Calculated properties

a reconstruction of the F-bearing fluorinated (-111) facet of m-HfO2, with 3.1 O removed per nm² and 2 F put in place of each (1.31 nm^2 surface supercell) was studied in rev-vdW-DF2//r2SCAN+rVV10 (remark: a rebuilt layer, which a real surface needn't reach), where its shift of the vacuum level from the unmodified surface, relative to the potential deep in the slab equals -0.16 eV. Within r2SCAN+rVV10, the clean (110) surface of rutile-phase TiO2 following HBr adsorption to a coverage of 2.6 molecules/nm² (1.15 nm^2 surface supercell) (remark: sensitive to the slab's thickness) is found to have a shift of the vacuum level from the unmodified surface, relative to the potential deep in the slab of 0.47 eV. the restructured bare (010) surface of β-Ga2O3 following adsorption of 14.6 hydrogen atoms per square nanometer (1.37 nm^2 surface supercell) was studied in RPBE//r2SCAN+rVV10 (remark: a rebuilt layer, which a real surface needn't reach), where its shift of the vacuum level from the unmodified surface, relative to the potential deep in the slab equals -1.78 eV. Within RPBE//r2SCAN+rVV10, AlN(10-10), with one F on each top Al and one H on each top N, after replacing 4.3 N per nm² by 3 F each (0.93 nm^2 surface supercell) (remark: a rebuilt layer, which a real surface needn't reach) is found to have a shift of the vacuum level from the unmodified surface, relative to the potential deep in the slab of -2.05 eV. initially pristine α-MoO3(010) with HF adsorbed at 7.0 nm⁻² (1.29 nm^2 surface supercell) was studied in rev-vdW-DF2//r2SCAN+rVV10 (remark: a rebuilt layer, which a real surface needn't reach; the slab may be too thin), where its shift of the vacuum level from the unmodified surface, relative to the potential deep in the slab equals -0.49 eV. Within rev-vdW-DF2//r2SCAN+rVV10, Si(110):H with one H on every top-layer Si atom, plus 6.4 adsorbed H per nm² (1.25 nm^2 surface supercell) (remark: a rebuilt layer, which a real surface needn't reach; r2SCAN+rVV10 missed its lab check on level shifts) is found to have a shift of the vacuum level from the unmodified surface, relative to the potential deep in the slab of 0.03 eV. initially bare Ge(100), with buckled dimers (p(2×2)), after adsorbing 1.6 HBr per nm² (1.28 nm² cell) was studied in HSE06//r2SCAN+rVV10 (remark: r2SCAN+rVV10 missed its lab check on level shifts), where its shift of the vacuum level from the unmodified surface, relative to the potential deep in the slab equals 0.47 eV. rearranged OH-terminated amorphous InGaZnO4 after adsorption of 0.9 HCl/nm² (1.16 nm^2 surface supercell) was studied in rev-vdW-DF2//r2SCAN+rVV10 (remark: a rebuilt layer, which a real surface needn't reach; one patch of a glass that a learned potential made), where its shift of the vacuum level from the unmodified surface, relative to the potential deep in the slab equals 0.44 eV.